Simulation summary

* lithium strontium zinc germanide (Li₂SrZn₂Ge₂) (R-3m, #166): DFT-r2SCAN NN Zn–Ge separation 2.49 Å, NN Li–Zn separation 2.72 Å, NN Sr–Ge separation 3.31 Å
* C₁₀H₁₈O₆Zn (P2₁/c, #14): r2SCAN+rVV10 NN H–O separation 0.98 Å, NN H–C separation 1.08 Å, NN C–O separation 1.27 Å, NN Zn–O separation 2.03 Å